r2SCAN+U+rVV10 gives V6Cu7O19 (space group P-1) a B0 of 139 GPa.
r2SCAN+U predicts that V2Zn4O9 (space group P2_1) has a B0 of 111 GPa.